Calculated properties

La2Pt2SiGe3 in Amm2; DFT (r2SCAN); length of lattice vector a 4.385 Å; b 4.426 Å; unit-cell edge length c 17.16 Å; calculated density 9.113 g/cm3; average nearest-neighbour interatomic distance 2.666 Å; min. Pt–1NN distance 2.376 Å